MgS2 [R-3m]
functional: PBEsol
lowest optical phonon at the zone centre (negative if imaginary): 161.3 cm⁻¹

Pb2NbTiO6 [R3m]
functional: SevenNet-l3i5 (machine-learned potential)
lowest optical phonon at the zone centre (negative if imaginary): -31.11 cm⁻¹

Ga2BC2 [I4/mmm]
functional: PET-OMAD-S (machine-learned potential)
lowest optical phonon at the zone centre (negative if imaginary): 102.9 cm⁻¹

ordered Cs0.5K0.5I [P-3m1]
functional: PBEsol
lowest optical phonon at the zone centre (negative if imaginary): 48.75 cm⁻¹